Calculated properties

When trigonal NH4In2I3 [P3m1] (gap: HSE06, wavelength: 1064, thickness: 500) is calculated with r2SCAN with independent particles and HSE06's gap, at 1064 nm, the index of refraction at λ = 1064 nm (if hν is below the direct bandgap) is 2.49 and the Δn at 1064 nm (for hν < direct E_g) is 0.038.

We ran r2SCAN+rVV10 with independent particles and G0W0's gap, at 1064 nm on RaThTe4 [P21] (gap: G0W0, wavelength: 1064, thickness: 500) and found that its index of refraction at λ = 1064 nm (if hν is below the direct bandgap) is 4.72 and its Δn at 1064 nm (for hν < direct E_g) is 2.691.